First-principles data

At the r2SCAN level, monoclinic Y2Al2Ge3 [C2/m, No. 12] shows a net magnetic moment of 0.00 μB/atom.